bixbyite indium sesquioxide (Ia-3), Gd substituting for In, C2-symmetric In site, neutral, 1e20 defects/cm³ by HSE06 (partly with r²SCAN force constants) + T-matrix and Boltzmann transport (remark: the same calculation in r2SCAN missed its lab check) => phonon thermal conductivity at 200 K 20.3 W/(m·K), phonon thermal conductivity at 400 K 8.93 W/(m·K), phonon thermal conductivity at 600 K 6.04 W/(m·K)
zinc-blende aluminum antimonide, O interstitial defect, neutral, 1e20 defects/cm³ by PBEsol (partly with r²SCAN force constants) + T-matrix and Boltzmann transport (remark: the same calculation in r2SCAN missed its lab check; from a small supercell, whose images affect the defect strongly; rough, as an atom is too loosely held to be harmonic) => phonon thermal conductivity at 200 K 30.7 W/(m·K), phonon thermal conductivity at 400 K 17.4 W/(m·K), phonon thermal conductivity at 600 K 11.9 W/(m·K)
wurtzite GaN (P63mc), Si on N's site, neutral, 1 unpaired electron, 1e20 defects/cm³, averaged over directions by PBEsol (partly with r²SCAN force constants) + T-matrix and Boltzmann transport (remark: the same calculation in r2SCAN missed its lab check; leaves out scattering by the defect's spin or reorientation; the change in the bonds probably reaches beyond the atoms calculated; from a small supercell, whose images affect the defect strongly) => phonon thermal conductivity at 200 K 100 W/(m·K), phonon thermal conductivity at 400 K 63.1 W/(m·K), phonon thermal conductivity at 600 K 47.9 W/(m·K)
β-gallia, Al interstitial defect, charge +3, no free-carrier scattering, 1e20 defects/cm³, averaged over directions by HSE06 (partly with r²SCAN force constants) + T-matrix and Boltzmann transport (remark: the same calculation in r2SCAN missed its lab check on dopants that give free carriers; the defect's scattering is probably a little low) => phonon thermal conductivity at 200 K 15.9 W/(m·K), phonon thermal conductivity at 400 K 8.74 W/(m·K), phonon thermal conductivity at 600 K 6.23 W/(m·K)
ZnInGaO4 (R3m), Br on O's site, ordered model, (1 Ga + 3 Zn)-coordinated O site, charge +1, no free-carrier scattering, 1e20 defects/cm³, averaged over directions by r²SCAN + T-matrix and Boltzmann transport (remark: this method missed its lab check on dopants that give free carriers; the defect's scattering is probably a little low; the real, disordered material conducts heat much less well) => phonon thermal conductivity at 200 K 29.3 W/(m·K), phonon thermal conductivity at 400 K 13.6 W/(m·K), phonon thermal conductivity at 600 K 8.95 W/(m·K)
cubic diamond (carbon), Se on a lattice site, charge +1, 1 unpaired electron, no free-carrier scattering, 1e20 defects/cm³ by PBEsol (partly with r²SCAN force constants) + T-matrix and Boltzmann transport (remark: the same calculation in r2SCAN missed its lab check on dopants that give free carriers; leaves out scattering by the defect's spin or reorientation; from a small supercell, whose images affect the defect strongly) => phonon thermal conductivity at 200 K 431 W/(m·K), phonon thermal conductivity at 400 K 333 W/(m·K), phonon thermal conductivity at 600 K 325 W/(m·K)